DFT results

| Formula | Symmetry | Functional | Result |
|---|---|---|---|
| YCoCuGe2 | I-4m2, tetragonal | r²SCAN | interband contribution to ε2 at 3 eV 13; interband contribution to ε2 at 5 eV 9.6 |
| Sc3NiIn | P6_3/mmc, hexagonal | r²SCAN | interband contribution to ε2 at 0.5 eV 47; interband contribution to ε2 at 0.75 eV 39; interband contribution to ε2 at 1 eV 32; interband contribution to ε2 at 1.25 eV 23; interband contribution to ε2 at 1.5 eV 23; interband contribution to ε2 at 2 eV 20 |
| MoGaAl | P1, triclinic | r²SCAN | interband contribution to ε2 at 0.5 eV 52; interband contribution to ε2 at 0.75 eV 36; interband contribution to ε2 at 1 eV 25; interband contribution to ε2 at 1.25 eV 24; interband contribution to ε2 at 1.5 eV 21; interband contribution to ε2 at 2 eV 23 |
| La3Au4In2 | C2/m | r²SCAN | interband contribution to ε2 at 3 eV 8.0; interband contribution to ε2 at 5 eV 7.5 |
| SrNi2Ga2 | I4/mmm, tetragonal | r²SCAN | interband contribution to ε2 at 3 eV 7.1; interband contribution to ε2 at 5 eV 4.3 |
| SrNbRuAs2 | I-4m2, tetragonal | r²SCAN | interband contribution to ε2 at 3 eV 11; interband contribution to ε2 at 5 eV 7.7 |
| Pr2Co2SiC | Immm, orthorhombic | r²SCAN | interband contribution to ε2 at 3 eV 8.5; interband contribution to ε2 at 5 eV 9.5 |
| BaAg2In4 | Cmmm, orthorhombic | r²SCAN | interband contribution to ε2 at 0.5 eV 57; interband contribution to ε2 at 0.75 eV 49; interband contribution to ε2 at 1 eV 47; interband contribution to ε2 at 1.25 eV 41; interband contribution to ε2 at 1.5 eV 34; interband contribution to ε2 at 2 eV 21 |
| ZrFeSi2 | Pnma, orthorhombic | r²SCAN | interband contribution to ε2 at 3 eV 17; interband contribution to ε2 at 5 eV 15 |
| AgAuTe2S2 | P2/c, monoclinic | r²SCAN+rVV10 | interband contribution to ε2 at 0.5 eV 2.3; interband contribution to ε2 at 0.75 eV 7.6; interband contribution to ε2 at 1 eV 18; interband contribution to ε2 at 1.25 eV 19; interband contribution to ε2 at 1.5 eV 15; interband contribution to ε2 at 2 eV 17 |
| ZrMnNi6 | P4/mmm, tetragonal | r²SCAN | interband contribution to ε2 at 3 eV 22; interband contribution to ε2 at 5 eV 7.3 |
| Eu3InO | Pm-3m, cubic | r²SCAN+rVV10 | interband contribution to ε2 at 0.5 eV 38; interband contribution to ε2 at 0.75 eV 17; interband contribution to ε2 at 1 eV 12; interband contribution to ε2 at 1.25 eV 10; interband contribution to ε2 at 1.5 eV 11; interband contribution to ε2 at 2 eV 13 |
| Mg8Pd2Ga | Cm, monoclinic | r²SCAN | interband contribution to ε2 at 0.5 eV 146; interband contribution to ε2 at 0.75 eV 67; interband contribution to ε2 at 1 eV 37; interband contribution to ε2 at 1.25 eV 29; interband contribution to ε2 at 1.5 eV 27; interband contribution to ε2 at 2 eV 21 |
| Cr3Rh2Ir3 | Immm | r²SCAN | interband contribution to ε2 at 3 eV 30; interband contribution to ε2 at 5 eV 6.8 |
| LaIrSi | P6_3/mmc, hexagonal | r²SCAN | interband contribution to ε2 at 0.5 eV 48; interband contribution to ε2 at 0.75 eV 51; interband contribution to ε2 at 1 eV 42; interband contribution to ε2 at 1.25 eV 24; interband contribution to ε2 at 1.5 eV 15; interband contribution to ε2 at 2 eV 14 |
| KMo3Se3 | P6_3/m, hexagonal | r²SCAN | interband contribution to ε2 at 0.5 eV 0.00; interband contribution to ε2 at 0.75 eV 0.00; interband contribution to ε2 at 1 eV 0.00; interband contribution to ε2 at 1.25 eV 0.04; interband contribution to ε2 at 1.5 eV 3.1; interband contribution to ε2 at 2 eV 2.8 |